Calculated properties

formula & symmetry & theory & remark & result \\
\hline
YLa$_{2}$O$_{3}$ & #164 & r2SCAN meta-GGA & - & bulk modulus K 135 GPa \\
PbV$_{2}$O$_{6}$ (lead metavanadate) & #62 & r2SCAN meta-GGA & - & average Bader volume of Pb 19.5 Å³; average Bader volume of V 6.8 Å³; average Bader volume of O 13.5 Å³ \\
NaSi17 & Fd-3m & r2SCAN meta-GGA & - & volume 21.9 Å3/atom \\
HfBa$_{4}$S$_{6}$ & #167 & HSE06 hybrid DFT & - & calculated E$_{g}$^dir 3.09 eV; calculated E$_{gap}$ with SO coupling 2.94 eV; calculated smallest direct gap including spin–orbit coupling (SOC) 3.08 eV \\
GaMn$_{2}$YSr$_{2}$O$_{7}$ & #46 & r2SCAN+U shifted to the HSE06 gap & - & static index of refraction (electronic only) 1.93; high-frequency relative permittivity 3.72; refractive index n (λ = 589 nm) 1.98; optical anisotropy Δn in the long-wavelength limit 0.053; optical anisotropy Δn (589 nm) 0.063; direct absorption onset at α = 1 μm⁻¹ 3.57 eV \\
GaMg$_{2}$ & #189 & r2SCAN meta-GGA & - & Ga 4s contribution to N(E$_{F}$) in states per eV per Ga atom 0.061; Ga 4p contribution to N(E$_{F}$) in states per eV per Ga atom 0.53 \\
Sr5Ge2P6 & Pbam & r2SCAN+rVV10 & - & occupation n_4s per Ge atom 1.3; barycentre of the filled part of the Ge 4s band referenced to the valence band edge E$_{v}$ -9.60 eV; occupation n_4p per Ge atom 2.5; occupation n_3p per P atom 4.4; barycentre of the filled part of the P 3p band referenced to the valence band edge E$_{v}$ -2.00 eV \\
AmBa$_{2}$NaO$_{6}$ & #225 & HSE06 hybrid DFT & - & calculated band gap E$_{g}$ 3.78 eV \\
HoPm$_{2}$Rb$_{3}$Te$_{6}$ & #12 & r2SCAN+rVV10 shifted to the HSE06 gap & 4f levels left out & calculated excess of the optical onset over the energy gap 0.83 eV; direct absorption onset at α = 10 μm⁻¹ 2.85 eV; α at 589 nm (direct transitions only) 0.00 per μm; ideal solar cell efficiency for a 0.5 μm thick absorber with direct absorption only 5.3 % \\
CaTi11O20 & P-1 & r2SCAN+U & - & bulk modulus K 145 GPa \\
Sr5Au2In & I4/mcm & r2SCAN meta-GGA & - & shear modulus G 12.5 GPa; modulus of elasticity in tension 32.8 GPa; Poisson's coefficient ν 0.31; ρ$_{calc}$ 5.58 g cm⁻³; bulk modulus of elasticity 29.1 GPa; universal anisotropy 0.38 \\
Ga$_{2}$Cu$_{5}$S$_{7}$ & #5 & r2SCAN meta-GGA & - & occupation n_3d per Cu atom 9.6; DOS-weighted average of E − E$_{F}$ over occupied Cu 3d states -2.31 eV; occupation n_4s per Ga atom 1.0; DOS-weighted average of E − E$_{F}$ over occupied Ga 4s states -8.23 eV; occupation n_4p per Ga atom 1.7; occupation n_3p per S atom 4.8 \\
YNd$_{2}$Rb$_{3}$O$_{6}$ & #12 & HSE06 hybrid DFT & 4f levels left out & calculated E$_{g}$^dir 4.96 eV \\
Zr$_{4}$CNS$_{2}$ & #164 & r2SCAN meta-GGA & - & reflectance at 450 nm 43 %; reflectance at 550 nm 50 %; reflectance at 633 nm 55 %; reflectance at 650 nm 56 % \\
SnInIrBa & #160 & r2SCAN meta-GGA & - & bulk modulus K 62 GPa \\
Ca2Pd2Sn & Fdd2 & r2SCAN meta-GGA & - & electronic density of states N(E$_{F}$) with SO coupling 0.21 per eV per atom \\